We ran DFT-r2SCAN on RhAl5 (I4/mcm) and found that its phonon-limited resistivity at 300 K along the best direction in r2SCAN is 42.87 μΩ cm.

We ran DFT-HSE06 on Pb2ZnMoO6 (R3m) and found that its theoretical least direct gap is 3.36 eV.

We ran DD-r²SCANH with spin-orbit coupling on Na2Ca5I12 (C2/m) and found that its theoretical band gap is 5.73 eV.

When Ti3B2N2 (R-3m) is calculated with DFT-r2SCAN, the density is 5.05 g/cm³, the energy above competing phases is 35 meV/atom, the cohesive energy is 6.70 eV/atom and the states at Fermi level is 0.24 per eV per atom.

When zinc orthovanadate (Cmce) is calculated with r²SCAN, Reuss's bound at 300 K, the Reuss bulk modulus at 300 K by r2SCAN is 123.3 GPa. In the lab, Zn3V2O8 (Cmce) shows a bulk modulus of 120 GPa (kagome staircase, orthorhombic, XRD under pressure).

When lithium hexahydridoplatinate(IV) (Fm-3m) is calculated with DFT-r2SCAN, the density is 4.76 g/cm³, the energy above competing phases is -52 meV/atom and the cohesive energy is 2.96 eV/atom.

When G-phase Hf6Ni16Si7 is calculated with DFT-r2SCAN, the density is 10.10 g/cm³, the energy above competing phases is -95 meV/atom, the cohesive energy is 5.80 eV/atom and the states at Fermi level is 0.50 per eV per atom.

When Hf2MoTc3 (R-3m) is calculated with DFT-r2SCAN, the density is 12.15 g/cm³, the energy above competing phases is 80 meV/atom and the states at Fermi level is 0.86 per eV per atom.